At the PBE+D3(BJ) level, rock-salt MgSe [Fm-3m] shows a calculated Eg (direct) of 2.391 eV. As measured, MgSe (zinc blende, F-43m) has a band gap of 4.05 eV (300 K). At the PBE+D3 level, InGaAlP3 [Cm] (+1% uniaxial strain along [010]) shows a calculated Eg (direct) of 1.704 eV.